Simulation summary

Crystal & Symmetry & Functional & Result \\
\hline
MgAu$_4$Al$_2$ & P6$_3$/mmc & r²SCAN & resistivity times mean free path along worst axis 17.9 ×10⁻¹⁶ Ω m² \\
Co$_3$Ni & P-6m2 & r²SCAN & magnetisation 1.67 T; spin polarisation at Fermi level -65 % \\
ThSF$_2$ & Pmmn & r²SCAN & volume 16.3 Å³ per atom \\
Sr17Ge6N14 & P-1 & r²SCAN & volume 20.9 Å³ per atom \\
Ti3Nb3Si2 & R32 & r²SCAN & mean Bader basin volume (Ti) 11.2 Å³; mean Bader basin volume (Nb) 17.7 Å³; mean Bader basin volume (Si) 20.8 Å³ \\
Co$_2$V$_2$O$_7$ & P2$_1$/c & r2SCAN+U shifted to the HSE06 gap & refractive index at long wavelengths 2.23; electronic permittivity 4.98; refractive index at 589 nm 2.34; birefringence at long wavelengths 0.101; birefringence at 589 nm 0.122; Abbe number 14 \\
Co$_{10}$GeB$_3$ & Fm-3m & r²SCAN & magnetisation 0.99 T; spin polarisation at Fermi level -73 % \\
CaLa$_3$Rh$_4$O$_{12}$ & Pm & r²SCAN & magnetisation 0.047 T; spin polarisation at Fermi level -83 % \\
YbHCl & P4/nmm & r2SCAN shifted to the HSE06 gap & refractive index at 589 nm (across c) 2.30; refractive index at 589 nm (along c) 2.19 \\
HfTi$_2$Ni$_3$PdAs$_4$ & Pm & r²SCAN & mean Bader basin volume (Hf) 13.2 Å³; mean Bader basin volume (Ti) 10.4 Å³; mean Bader basin volume (Ni) 12.9 Å³; mean Bader basin volume (Pd) 17.4 Å³; mean Bader basin volume (As) 20.1 Å³ \\
BaPtAl & Pnma & r²SCAN & resistivity times mean free path along worst axis 32.8 ×10⁻¹⁶ Ω m² \\
SmCu2Ge2 & I4/mmm & r²SCAN & elastic constant (C11) 196 GPa; elastic constant (C12) 53.6 GPa; elastic constant (C13) 77.3 GPa; elastic constant (C33) 179 GPa; elastic constant (C44) 69.2 GPa; elastic constant (C66) 54.8 GPa \\
Ba$_7$Bi$_2$AsO$_2$ & I4/mmm & r2SCAN+rVV10 & electrons per atom (filled shells, As 4s) 1.8; band centre from the Fermi level (filled shells, As 4s) -10.57 eV; electrons per atom (filled shells, As 4p) 4.8; band centre from the Fermi level (filled shells, As 4p) -2.66 eV; electrons per atom (filled shells, O 2p) 5.3; band centre from the Fermi level (filled shells, O 2p) -4.43 eV \\
Na2CrV2Se6 & C2/m & r²SCAN & states at the Fermi level 0.28 per eV per atom \\
BaCeAgSe3 & Cmcm & r2SCAN+rVV10 shifted to the HSE06 gap & theoretical onset above band gap 0.48 eV; onset of direct absorption at 10 per μm 4.32 eV; direct absorption at 589 nm 0.00 per μm; efficiency of an ideal solar cell 0.5 μm thick by direct absorption 3.6 % \\
CsCoTiSe$_3$ & P2$_1$/m & r2SCAN+rVV10 & theoretical band gap 0.38 eV \\